{"compound": "Cd3HgS2Se2", "space_group": "R3m", "system": "+1% biaxial strain in the (10-10) plane", "method": "r2SCANh", "computed smallest valence-to-conduction band gap at the same k-point [eV]": 1.081, "strain energy [meV/atom]": 1.274, "mean biaxial stress (tension positive) [GPa]": 0.754}